Calculated properties

Formula & Symmetry & Functional & Calculated density [g/cc] & Formation energy ΔEcp relative to the most competing phases [meV atom⁻¹] & Cohesive energy Ec [eV/atom] \\
\hline
Li4CaP2 & R-3m & r2SCAN & 1.86 & 4 & 3.13 \\